Calculated properties

DFT (r2SCAN) run on Eu2NF2 (P-3m1) (remark: the magnetic order is undecided) finished: magnetization M = 2.60 Bohr magnetons per atom
r²SCAN+D4 run on Sb3TeI7 (P3m1) finished: magnetization M = 0.00 Bohr magnetons per atom
rev-vdW-DF2 run on Cs2PtTe2 (Immm) finished: magnetization M = 0.00 Bohr magnetons per atom
HSE06+D3 run on PbAsO3Br (R-3) finished: magnetization M = 0.00 Bohr magnetons per atom
r²SCAN+rVV10 run on CdTh(AsO4)2 (I-4m2) finished: magnetization M = 0.00 Bohr magnetons per atom
DFT (PBEsol) run on La2CuGaSi (Cmcm) finished: magnetization M = 0.00 Bohr magnetons per atom
r²SCAN+rVV10 run on Cu2BeI4 (I41/a) finished: magnetization M = 0.00 Bohr magnetons per atom
r²SCAN+rVV10 run on rock-salt rubidium chloride finished: magnetization M = 0.00 Bohr magnetons per atom
DFT (r2SCAN) run on chalcopyrite CuBSe2 finished: magnetization M = 0.00 Bohr magnetons per atom
DFT (r2SCAN) run on Pt3Si (I4/mcm) finished: magnetization M = 0.00 Bohr magnetons per atom
DFT (r2SCAN) run on Na3Tb3ThCl16 (C2) (remark: 4f moments left out) finished: magnetization M = 0.00 Bohr magnetons per atom
r²SCAN+rVV10 run on Sr(OH)2 (strontium hydroxide) (Pnma) finished: magnetization M = 0.00 Bohr magnetons per atom
DFT (r2SCAN) run on MgTaN2 (P63/mmc) (remark: the magnetic order is undecided) finished: magnetization M = 0.18 Bohr magnetons per atom
DFT (r2SCAN) run on Ir3ZnB2 (P4_2/mmc) finished: magnetization M = 0.00 Bohr magnetons per atom
DFT (r2SCAN) run on Be4Al5B11O28 (P2) finished: magnetization M = 0.00 Bohr magnetons per atom
DFT (r2SCAN) run on NaHgF3 (Pnma) finished: magnetization M = 0.00 Bohr magnetons per atom
DFT (r2SCAN) run on Na9Li19Si7O28 (P1) finished: magnetization M = 0.00 Bohr magnetons per atom
r²SCAN+rVV10 run on cubic perovskite cesium calcium chloride (Pm-3m) finished: magnetization M = 0.00 Bohr magnetons per atom
DFT (r2SCAN) run on Ge2SiO6 (C2) finished: magnetization M = 0.00 Bohr magnetons per atom
DFT (r2SCAN) run on TaReSi3 (P4/nmm) finished: magnetization M = 0.00 Bohr magnetons per atom
DFT (r2SCAN) run on Dy4Te3S4 (C2/m) (remark: 4f moments left out) finished: magnetization M = 0.00 Bohr magnetons per atom
DFT (r2SCAN) run on TiNi12Si3 (Im-3m) finished: magnetization M = 0.00 Bohr magnetons per atom
DFT (r2SCAN) run on Ca2SmIr2 (C2/m) (remark: 4f moments left out) finished: magnetization M = 0.00 Bohr magnetons per atom
r²SCAN+rVV10 run on Cs2CaMgCl6 (Fm-3m) finished: magnetization M = 0.00 Bohr magnetons per atom
DFT (r2SCAN) run on CdAl2Se4 (cadmium aluminum selenide) (Fd-3m) finished: magnetization M = 0.00 Bohr magnetons per atom
DFT (r2SCAN) run on Sr2Pd2In (C2/c) finished: magnetization M = 0.00 Bohr magnetons per atom
DFT (r2SCAN) run on ZnF2 (zinc fluoride) (P3_121) finished: magnetization M = 0.00 Bohr magnetons per atom
r²SCAN+rVV10 run on Zn2GaSe3Br (Pm) finished: magnetization M = 0.00 Bohr magnetons per atom
DFT (r2SCAN) run on CsNbF6 (cesium hexafluoroniobate) (R-3) finished: magnetization M = 0.00 Bohr magnetons per atom
r²SCAN+rVV10 run on Ra2HgP2 (Ibam) finished: magnetization M = 0.00 Bohr magnetons per atom
DFT (r2SCAN) run on KBa2NbO5 (I4/mcm) finished: magnetization M = 0.00 Bohr magnetons per atom
DFT (r2SCAN) run on CaCeBi2O6 (Pm) finished: magnetization M = 0.00 Bohr magnetons per atom